ordered Hf0.75Zr0.25TiGe (space group #38) was studied in SG4, where its computed bandgap energy equals 0.00 eV.

Within r2SCAN, Ti2MnS6 (space group #12) is found to have a net spin moment of 0.33 μB/atom.

Within TPSSh, ordered Hf0.5Zr1.5N2O (space group #38) (remark: doubtful: it includes the strain energy of another functional's geometry) is found to have a Zr2N2O–Hf2N2O mixing energy (I4/mmm endmembers as reference) of 0.966 meV per atom.

Within HSE12s, a (0 1 0)-oriented surface of scandium sesquitelluride (Sc2Te3) (space group #11) (10.1-Å-thick slab) is found to have a computed smallest valence-to-conduction band gap at the same k-point of 1.478 eV.

MgTiTa (space group #129) was studied in r2SCAN, where its heat of formation equals 0.06 eV atom⁻¹.

ordered AlAs0.5Sb0.5 (space group #26) was studied in PBEsol, where its computed bandgap energy equals 0.83 eV.

Within LDA, Ge substituting for Al (site 1 of 3) in GaAl3Sb4 (space group Cc) (1 in 12) is found to have a computed width of the largest electronic gap close to EF of 0.233 eV and a computed highest occupied to lowest unoccupied eigenvalue gap of 0.000 eV.

Within optPBE-vdW, a (11-20)-oriented surface of Zr2AlN (space group #166) (8.0-Å-thick slab) is found to have an E_vac − EF of 3.50 eV.